First-principles data

Calculations on Rb2Ac2ZnTe5 (Cmcm) with r2SCAN+rVV10 yield a D_calc of 5.41 g/cm^3, a ΔE vs. competing phases of 33 meV atom⁻¹ and a cohesive energy per atom of 3.84 eV per atom.